{"compound": "La2Ni2GeAs", "space_group": "P-6m2", "system": "Ce substituting for La, 1 in 8", "method": "HSE06", "remark": "doubtful: it includes the strain energy of another functional's geometry", "ΔE_sub [eV]": 0.0}
{"compound": "Zr2TaRh", "space_group": "P4/mmm", "system": "Sn substituting for Ta, 1 in 8", "method": "r2SCAN+SOC", "ΔE_sub [eV]": -1.0}
{"compound": "In5Ga2Sn4", "space_group": "C2/m", "system": "Pb substitutional on Sn (Pb_Sn) (8-fold site), 1 out of 12", "method": "MS-B86bl", "remark": "doubtful: it includes the strain energy of another functional's geometry", "ΔE_sub [eV]": 0.1}
{"compound": "Y4AgIn", "space_group": "P4/mmm", "system": "Pd substituting for Ag, 1 in 4", "method": "r²SCAN", "ΔE_sub [eV]": -1.1}
{"compound": "C49 TiSi2", "space_group": "Cmcm", "system": "Pt substitutional on Si (Pt_Si) (12-fold site), 1 out of 20", "method": "r²SCAN", "ΔE_sub [eV]": -0.2}
{"compound": "full-Heusler MnFe2Si", "system": "Li substitutional on Fe (Li_Fe), 1 out of 16", "method": "PET-OMat-S (machine-learned potential)", "ΔE_sub [eV]": 0.7}
{"compound": "Y5AgIn4", "space_group": "P4/mmm", "system": "Cd substitutional on In (Cd_In) (14-fold site), 1 out of 16", "method": "PBEsol", "ΔE_sub [eV]": 0.4}
{"compound": "sillimanite (Al2SiO5)", "space_group": "Pnma", "system": "Mn substituting for Al (6-fold site), 1 in 8", "method": "PBEsol", "ΔE_sub [eV]": 4.0}
{"compound": "Sr2Zr3O8", "space_group": "C2/m", "system": "H substitutional on O (H_O) (site 1 of 3), 1 out of 16", "method": "PBEsol", "ΔE_sub [eV]": 5.7}
{"compound": "A15 Ti3Ir", "space_group": "Pm-3n", "system": "Sc substituting for Ti, 1 in 24", "method": "PET-OMat-S (machine-learned potential)", "ΔE_sub [eV]": 0.7}
{"compound": "Sn3Ge2Si7", "space_group": "P3m1", "system": "C substitutional on Si (C_Si) (site 7 of 7), 1 out of 21", "method": "HSE06", "remark": "doubtful: it includes the strain energy of another functional's geometry", "ΔE_sub [eV]": 1.3}
{"compound": "Ca2IrAgC", "space_group": "P4/mmm", "system": "Pb substitutional on Ag (Pb_Ag), 1 out of 6", "method": "r2SCAN+SOC", "remark": "doubtful: it includes the strain energy of another functional's geometry", "ΔE_sub [eV]": -0.7}